| crystal | case | method | result |
|---|---|---|---|
| gaseous MgBr⁻ | singlet, anion of: magnesium monobromide | ωB97X-D3(BJ) | R_Mg–Br 2.554 Å |
| gaseous MgBr2⁻ | doublet, anion of: magnesium dibromide | ωB97X-D3(BJ) | Mg(center)–Br(ligand) distance 2.462 Å; Br-Mg-Br bond angle 117 degrees |
| gaseous MgBr(OH) | name: bromo(hydroxo)magnesium | ωB97X-D3(BJ) | R_Mg–Br 2.319 Å; R_Mg–O 1.752 Å; θ_Br-Mg-O 180 degrees |
| gaseous MgBr(OH)⁺ | doublet, cation of: bromo(hydroxo)magnesium | ωB97X-D3(BJ) | R_Mg–Br 2.360 Å; R_Mg–O 1.815 Å; θ_Br-Mg-O 77 degrees |